First-principles data

At the r²SCAN+rVV10 level, Tl2PoI6 (Fm-3m) shows a net spin moment of 0.00 μB per atom.
According to r²SCAN+rVV10, Ge3As4 (P-43m) has a net spin moment of 0.00 μB per atom.